First-principles data

formula  symmetry  theory  remark  result
SnGe2Pb5  R3m  SevenNet-l3i5 (machine-learned potential)  doubtful: it relaxed to a cell whose proportions differ from the given one's by over 8%  heat of formation 0.19 eV atom⁻¹
TaRu2Cu  I-4m2  r2SCAN  -  volumetric mass density 13.18 g/cc; average nearest-neighbor distance ⟨d_NN⟩ 2.652 angstrom; unit-cell parameter a 3.750 angstrom; c lattice constant 8.004 angstrom; average Cu-site bond length (12 nearest neighbors) 2.712 angstrom